We ran ωB97M-V/SMD//B3LYP-D4 on the aqueous cleavage of the Si-O bond of SiF3-OSi(OH)3 (a cluster model of SiO2) by F⁻ (no further explicit waters, etchant at 1 mol/L, associative path) (remark: this method missed its lab check; rough, as its top isn't a saddle; with so few waters the barrier may be far off) and found that its ΔE‡_elec(gas) contribution to ΔG‡ (25 °C) is 228.7 kJ/mol, its implicit-solvent correction to the activation free energy at 25 °C is -74.7 kJ/mol, its ΔZPE‡ at 25 °C is -4.4 kJ/mol, its thermal enthalpy part of the Gibbs energy barrier at 25 °C is 4.4 kJ/mol and its ΔG‡ − ΔH‡ at 25 °C (entropic term, −TΔS‡) is -11.0 kJ/mol.
We ran r²SCAN on a self-supporting film (orientation (100), thickness 1.35 nm) of hafnium mononitride (HfN) [Fm-3m] (6-layer slab at 300 K, current in the [001] direction) (remark: not checked against measurements) and found that its ballistic conductance divided by width (Gb/W) is 14.4 G₀/nm, its Sharvin conductance per unit area is 0.827 ×10¹⁵ S/m², its ratio of ballistic conductance per cross-sectional area to that of the bulk is 0.772 and its relative conductivity σ/σ_bulk (constant-τ approximation, same τ for both) is 0.715.
When SiH3I on a ScSi(010) surface terminated by both Sc and Si atoms (indexed with c < a < b) is calculated with detailed balance with unit sticking on rev-vdW-DF2 (remark: this method missed its lab check on binding energies; a pose with a barely broken bond is lower; some starts fell apart, so it may be short-lived), the lg(k_des/s⁻¹) at T = 200 °C is -3.7, the lg(k_des/s⁻¹) at T = 300 °C is -0.2 and the lg(k_des/s⁻¹) at T = 400 °C is 2.1.
When the antipolar Pbca phase of HfO2 with La and Nb substituted on 6.25% and 6.25% of the cation sites, respectively (Hf28La2Nb2O64 SQS supercell, one configuration, matched to the polar phase's (001) plane at +2% biaxial strain, own lowest-energy orientation) is calculated with LDA (remark: not checked against measurements), the energy difference from the polar Pca2_1 film, E − E_film(Pca2_1) is -21.5 meV per formula unit.
When gaseous Mg(NH2)(NHtBu) (name: amido(tert-butylamido)magnesium) is calculated with ωB97X-D3(BJ), the net atomic charge of magnesium in the Hirshfeld scheme is 0.65 e, the Hirshfeld fragment charge of the amide (NH2) ligand is -0.36 e and the net Hirshfeld charge of the tert-butylamide ligand is -0.29 e.
We ran PBEsol ΔSCF on r2SCAN+rVV10 geometries on a surface O atom (bonded to 2 Hf; 3.5 Å below the adsorbate-free surface's top heavy atom) beside intact adsorbed AlMe2(OiPr) on fluorinated monoclinic HfO2(-111), with 18.3 F per nm² (coverage 0.76 per nm²) (remark: its lab check passed, but had no case like this; the surface is metastable, as it has a lower form; a bond of the surface opens) and found that its O 1s core-level binding energy (CLBE, from the surface's pre-adsorption vacuum level, aligned to one measured peak) is 536.83 eV and its ΔEB(O 1s) relative to the substrate line is -1.00 eV.
We ran harmonic transition-state theory on rev-vdW-DF2 on the surface reaction CHOH_ads → HCO_ads + H_ads on single-crystal Ir(100) (remark: this method missed its lab check on barriers) and found that its log10(k1/s⁻¹), forward step, T = 200 °C is 9.9, its log10(k1/s⁻¹), forward step, T = 300 °C is 10.5, its log10(k1/s⁻¹), forward step, T = 400 °C is 11.0 and its log10 of the reverse rate coefficient in s⁻¹ per surface site at 300 °C, for unit coverages of the reacting species is 5.1.
When N_i at the threading screw dislocation (b = c) in aluminum nitride (AlN) [P6_3mc] (screw dislocation, b = [0001], line parallel to b, lowest-energy core configuration found, 1 defect per 10.0 Å of dislocation length) is calculated with r²SCAN (remark: this method missed its lab check in Si), the binding energy to the dislocation (positive = attractive) at a Fermi level 1.18 eV above the VBM is 5.09 eV and the binding energy to the dislocation (positive = attractive) at a Fermi level 3.33 eV above the VBM is 5.01 eV.